Computed values

[r2SCAN+D3(BJ)] MoRu4Al3 [P4/mmm], neutral missing Al atom (VAl) (site 2 of 3), relative to the pure elements, supercell of 32 atoms: formation energy = 4.80 eV
[DFT-r2SCAN] Zr8NO2(10-10) surface [P-3m1], 5.8 Å thick film: mean distance to the nearest neighbour = 2.115 Å, distance between the film's outermost nuclei = 4.081 Å, shortest distance between two atoms = 2.094 Å
[rVV10] ordered Sn1.25Ge0.75Te [Cm]: mean distance from Sn to its 4 nearest neighbours = 2.822 Å, mean distance from Ge to its 4 nearest neighbours = 2.739 Å
[DFT-PBEsol] Eu2Cu3AuGe4 [C222]: formation energy = -0.53 eV/atom
[SOGGA] Mn2Fe2Co(010) surface [Fmmm], 3.9 Å thick film (remark: doubtful: it includes the strain energy of another functional's geometry): surface energy = 2.94 J/m2
[TM] rhombohedral aluminum carbide, Cr substitutional on Al (CrAl) (4-fold site), sublattice concentration 1/36 (remark: doubtful: it includes the strain energy of another functional's geometry): substitution energy = 2.32 eV
[DFT-PBEsol] Zn3S2Te(10-10) surface [P6_3mc], 10.3 Å thick film: electron affinity = 4.15 eV
[DFT-HSE06] MgPb2SSe2 [Imm2], (100) surface, 4.1 Å film: electron affinity = 2.66 eV
[DFT-r2SCAN] Co3Al4(0001) surface [R-3m], 12.8 Å thick film: surface energy = 1.84 J/m2
[SG4] CaNiGa2 [Cmcm]: density of states within about 0.2 eV of the Fermi level = 0.462 states/eV per atom
[MACE-MPA-0 (machine-learned potential)] Sc3Ni4Ge2Si2 [Immm]: shear modulus (Hill average) = 79.33 GPa, Young's modulus (Hill average) = 198.4 GPa, Poisson's ratio (Hill average) = 0.251
[DFT-HSE06] Sc4RhPt2Pd [R-3m], neutral Sc on the Pd site (ScPd), relative to the pure elements, supercell of 32 atoms (remark: doubtful: it includes the strain energy of another functional's geometry): formation energy = 2.64 eV
[v2-sregTM] Pt2AuAg8(100) surface [C2/m], 21.0 Å thick film: work function = 4.93 eV
[r2SCAN+rVV10] Zr6TeSSe10 [P1]: density = 5.291 g/cm³, mean distance to the nearest neighbour = 2.669 Å, lattice constant a = 7.331 Å, lattice constant b = 7.595 Å, lattice constant c = 9.835 Å, mean distance from S to its 3 nearest neighbours = 2.567 Å
[SCAN] Ba2Pb2HfZr3O12 [P-4m2] (remark: doubtful: it includes the strain energy of another functional's geometry): formation energy = -3.23 eV/atom
[optB86b-vdW] CaCu2GaGe [Imm2], neutral Cu-on-Ge antisite, 25-atom cell: density of states within about 0.4 eV of the Fermi level = 0.417 states/eV per atom